Computed values

amorphous InGaZnO4 of low density (5.24 g/cm³), In atom (neighbours O at 2.09, 2.10, 2.15, 2.18 and 2.22 Å; nearest metal Zn at 3.21 Å; 3.49 Å from the defect) at an O vacancy with one H 4.1 Å away (charge 0; as H on metal; the missing O was bonded to 2 In and 1 Zn; the metals nearest to the vacant site are In at 1.8 Å, In at 1.9 Å, Zn at 2.2 Å, Zn at 2.5 Å and In at 3.5 Å)
functional: r2SCAN meta-GGA
remark: not checked against measurements; a learned potential made the glass; this method's Ga and In couplings were 30 to 70% too small in two measured radicals; the isotropic part lacks core polarization; this form is never the stable one in HSE06
isotropic ¹¹⁵In hyperfine coupling: 63.1 MHz
principal ¹¹⁵In hyperfine value (smallest in size): 62.1 MHz
principal ¹¹⁵In hyperfine value (middle in size): 62.8 MHz
principal ¹¹⁵In hyperfine value (largest in size): 64.4 MHz